PBE0@PBE run on gamma-Ge3N4 (Fd-3m) finished: calculated electronic band gap = 4.1 eV
DFT (PBEsol) run on rhombohedral GaP (R-3m), (0001)-plane biaxial strain: +0.75% finished: calculated electronic band gap = 0.8 eV; vs lab value: GaP (phase not stated): band gap 2.26 eV (indirect, p-type)
rSCAN run on tetragonal Hf₂ZrSi₂N₅ (I4/mmm) finished: calculated electronic band gap = 0.0 eV
vdW-DF-cx run on orthorhombic In₂GaAlSbAs₃ (Pmm2), +1% axial strain in the [010] direction finished: calculated electronic band gap = 0.2 eV
HSE06 hybrid DFT run on orthorhombic Al₂SbAs (Ima2) finished: calculated electronic band gap = 1.2 eV
HSE06@PBE run on hexagonal BN, (0001)-plane biaxial strain: -1.2% finished: calculated electronic band gap = 4.9 eV; vs lab value: unstrained BN (hexagonal, P63/mmc): band gap 6.4 eV (approximate)
HSE06@PBE run on monoclinic Be₅ZnO₆ (Cm), (001)-plane biaxial strain: +2% finished: calculated electronic band gap = 5.9 eV
r2SCAN meta-GGA run on cubic HfZn₂ (Fd-3m), using the HfW₂ cell parameters finished: calculated electronic band gap = 0.0 eV; vs lab value: unstrained HfZn2 (cubic Laves, MgCu2 type, Fd-3m): band gap 0 eV (a metal, no gap)
DFT (PBEsol) run on orthorhombic GaB₃N₂As₂ (Pmm2), under 2 GPa finished: calculated electronic band gap = 0.2 eV
DFT (PBEsol) run on tetragonal NiCu₂Zn (P4/mmm), +3% axial strain along [001] at fixed cross-section finished: calculated electronic band gap = 0.0 eV
DFT (PBEsol) run on orthorhombic Ta₁₀Ge₅Si (Fmm2), (001)-plane biaxial strain: +2.4% finished: calculated electronic band gap = 0.0 eV
r2SCAN+SOC run on YInF6 (P4/mmm), +0.75% biaxial strain in the (110) plane finished: calculated electronic band gap = 5.3 eV